Calculated properties

| Compound | Symmetry | System | Method | Remark | Isotropic ⁴³Ca hyperfine coupling a [MHz] | Anisotropic ⁴³Ca hyperfine constant b (A∥ = a + 2b) [MHz] |
|---|---|---|---|---|---|---|
| wurtzite gallium mononitride | - | pair made of a Ca-on-Ga substitution and a Cd-on-Ga substitution (Ca$_{Ga}$–Cd$_{Ga}$), charge -1, spin 1/2, about Cs symmetry, nucleus: Ca with 4 N at 2.21 to 2.25 Å, part of the defect, 2.24 Å from the atom with the most spin | PBEsol on HSE06 geometries | the isotropic part lacks core polarization | 0.32 | -4.58 |
| w-aluminium nitride | - | pair made of a Ca-on-Al substitution and a Si-on-Al substitution (Ca$_{Al}$–Si$_{Al}$), charge +1, spin 1/2, about C1 symmetry, nucleus: Ca with 5 N at 2.17 to 2.88 Å, part of the defect, 2.22 Å from the atom with the most spin | DD-PBE0 on HSE06 geometries | the isotropic part lacks core polarization | -17.1 | -8.16 |
| monoclinic zirconium(IV) oxide | No. 14 | pair made of a Ca-on-Zr substitution and a Cl-on-O substitution (Ca$_{Zr}$–Cl$_{O}$), charge -2, spin 1/2, on the O site with 3 Zr at a mean 2.09 Å, about C1 symmetry, nucleus: Ca with 6 O at 2.21 to 2.45 Å and 1 Cl at 2.66 Å, part of the defect, 3.63 Å from the atom with the most spin | r2SCAN on HSE06 geometries | the isotropic part lacks core polarization | 0.14 | 0.05 |
| sapphire (aluminum(III) oxide) | - | Ca-on-Al substitution (Ca$_{Al}$), charge +2, spin 3/2, about C3 symmetry, nucleus: Ca with 6 O at 2.16 to 2.27 Å, part of the defect, 4.12 Å from the atom with the most spin | HSE06 | the ground state is unsure; the isotropic part lacks core polarization | -11.6 | 0.88 |
| monoclinic hafnium(IV) oxide | - | pair made of a Ca-on-Hf substitution and a S-on-O substitution (Ca$_{Hf}$–S$_{O}$), charge +1, spin 1/2, on the O site with 3 Hf at a mean 2.08 Å, about C1 symmetry, nucleus: Ca with 6 O at 2.15 to 2.42 Å and 1 S at 2.68 Å, part of the defect, 2.68 Å from the atom with the most spin | PBEsol on HSE06 geometries | this charge is never the stable one; the isotropic part lacks core polarization | -0.44 | -0.90 |
| 4H-SiC | P63mc | Ca on Si's site, 4H polytype, charge -1, spin 1/2, on the quasi-cubic site of Si, about Cs symmetry, nucleus: Ca with 5 C at 2.23 to 2.95 Å, part of the defect, 2.23 Å from the atom with the most spin | HSE06 | the isotropic part lacks core polarization | -10.2 | -8.92 |
| β-gallium sesquioxide | No. 12 | pair made of a Ca-on-Ga substitution and a Li-on-Ga substitution (Ca$_{Ga}$–Li$_{Ga}$), charge 0, spin 1/2, on the Ga site with 4 O at a mean 1.84 Å and the Ga site with 6 O at a mean 2.00 Å, about C1 symmetry, nucleus: Ca with 6 O at 2.15 to 2.44 Å, part of the defect, 2.43 Å from the atom with the most spin | PBEsol on HSE06 geometries | the isotropic part lacks core polarization | 0.85 | -0.23 |
| cubic yttrium sesquioxide | - | pair made of a Ca-on-Y substitution and a Zr-on-Y substitution (Ca$_{Y}$–Zr$_{Y}$), charge +1, spin 1/2, on the Y site with 6 O at a mean 2.28 Å and the Y site with 6 O at a mean 2.28 Å, about C1 symmetry, nucleus: Ca with 6 O at 2.34 to 2.50 Å, part of the defect, 2.5 Å from the atom with the most spin | PBEsol on HSE06 geometries | the isotropic part lacks core polarization | 0.75 | -0.32 |